Computed values

W on Ga's site with added H near the interface of amorphous Al2O3 on β-Ga2O3(-201), β-Ga$_2$O$_3$, 0.3 Å from interface 1 by hybrid DFT (HSE06) (remark: one site in one model; its depth differs with its charge; this method missed its lab check) → isotropic W-183 hyperfine coupling of the atom with the most spin (charge state -3) -153.1 MHz